Simulation summary

## amorphous InGaZnO4 with a low mass density of 5.24 g cm⁻³, O atom (bonded to 1 In, 1 Ga and 1 Zn; 2.92 Å from the defect) at interstitial H (charge +1; as a hydroxyl; nearest metals In at 2.6 Å, In at 2.7 Å, Ga at 3.0 Å, Ga at 3.1 Å and Zn at 3.1 Å)
r2SCAN results
remark: such values missed their lab check; a learned potential made the glass
¹⁷O quadrupole coupling constant (C_Q): 6.36 MHz
EFG tensor asymmetry: 0.77